Calculated properties

With r2SCAN on HSE06 geometries, we obtain for a pair made of a Ti dopant on an Al site and a Zn dopant on an Al site (Ti_Al–Zn_Al) in wurtzite aluminum nitride [P63mc] (charge -1, spin 1/2, about Cs symmetry, nucleus: Al with 4 N at 1.86 to 1.89 Å, 3.01 Å from the atom with the most spin, mean of 2 alike) a quadrupole coupling constant CQ(²⁷Al) of -3.27 MHz and a net spin within the atom's Voronoi cell of 0.005 electrons.